Calculated properties

According to r²SCAN, SrZn4O5 (P63mc) (remark: or more) has a maximum eigenvalue of the hole effective-mass tensor of 50 mₑ. According to r²SCAN, Ba3In2O5F2 (I4/mmm) (remark: or more) has a maximum eigenvalue of the hole effective-mass tensor of 50 mₑ.